MgCd2Hg2Se5 (space group C2/m); DFT-LDA; electronic DOS in a window of about ±0.2 eV centered on the Fermi energy: 0.333 states/eV per atom
Fe2Co3Pt (space group P-3m1), +2.4% uniaxial strain along [0001], other dimensions held; EAM (force field); strain energy: 7.349 meV atom⁻¹; tension-positive uniaxial stress: 8.208 GPa
ScRh4In3 (space group R-3m); DFT (PBEsol); elastic stiffness c33: 306.0 GPa; elastic stiffness c44: 47.71 GPa; Voigt-Reuss-Hill Poisson ratio ν_VRH: 0.353; longitudinal sound speed in the polycrystalline material: 4.895 km/s; polycrystalline transverse sound velocity: 2.336 km/s; Debye temperature from elastic constants: 309.5 K
MgCd4Zn3S8 (space group P3m1); DFT-LDA (remark: doubtful: it includes the strain energy of another functional's geometry); formation enthalpy: -0.84 eV/atom
MgPbHg6Se8 (space group Pm), on the lattice of CdPbHg6Se8; DFT (r2SCAN); strong-absorption edge at α = 10 × 10⁴ cm⁻¹: 1.753 eV; reflectance at 589 nm: 29.60 %; real refractive index (589 nm): 3.166; optical constant k at λ = 589 nm: 0.795; real refractive index (193 nm): 2.068; optical constant k at λ = 193 nm: 1.619
Pt3Ni3Mg2 (space group Pmmm); hybrid DFT (HSE06); computed band-gap energy: 0.00 eV
Ta6Mo (space group I4/mmm); PET-OMat-S (machine-learned potential); atomic volume: 17.8 A^3/atom
TlAgPtF6 (space group P312); PET-MAD-S 1.6 (machine-learned potential); formation enthalpy: -1.64 eV/atom